Task: estimate the DFT (r2SCAN) result for a neutral N vacancy defect (VN) in Ca3Ga2N4 (C2/c, monoclinic) (N-rich regime).
Answer: formation energy 3.3 eV

Q: What does DFT (r2SCAN) give for LaYO2 (R-3m, rhombohedral)?
A: The volume is 21 Å³/atom.